crystal	space group	system	functional	remark	EA [eV]	expt.
ordered Mg0.4Cd0.6S0.6Se0.4	Imm2	(100) slab, 8.3 Å film	SG4	-	3.87	-
nickel phosphorus triselenide (NiPSe3)	C2/m	atomically thin sheet, 2 layers	HSE06 hybrid DFT	not the ground state	4.08	-
sodium chromate (Na2CrO4)	I-42m	(100) slab, 13.8 Å film	HSE12s	-	3.54	-
RhSbSe4	C2/m	atomically thin sheet, 3 layers	r²SCAN+D3(BJ)	-	4.96	-
MgSbSe2I	C2/m	(100) slab, 19.8 Å film	vdW-DF3-opt1	-	4.68	-
antimony selenide (Sb2Se3)	P21/c	atomically thin sheet, 2 layers	TM	-	4.15	Sb2Se3 (Pnma): electron affinity 4.15 eV
PdTl2Br2Cl4	I4/mmm	(101) slab, 11.3 Å film	DFT-LDA	-	5.96	-
ordered Mg0.5Cd0.5S0.75Se0.25	Cm	(010) slab, 10.3 Å film	TASK	-	2.53	-